Compound, Symmetry, Theory, Shear modulus G [GPa], Young's modulus [GPa]
ZnAl12, No. 176, r²SCAN, 42, 108